When Ag₂ZnSnS₄ [I4̄2m] (+1% isotropic strain within the (110) plane) is calculated with PBEsol, the mean atomic volume is 22.5 Å³/atom.
We ran LDA on In₅AlAs₆ [P4̄m2] and found that its mean atomic volume is 26.7 Å³/atom.